{"compound": "tetragonal Fe3YBa2O8", "space_group": "#123", "system": "(102) surface, terminated by half a plane of FeO, with Ba beneath, from the bulk band edges", "method": "r²SCAN+U", "E_vac − E_VBM [eV]": 4.6}